Calculated properties

We ran GFN1-xTB (tight binding) on Si2CGe in Cm and found that its V/N is 18.9 A^3/atom. When Fe3Pt2Mn3 intermetallic in P-4m2 is calculated with PBE (remark: not the ground state), the magnetization M is 2.36 Bohr magnetons per atom.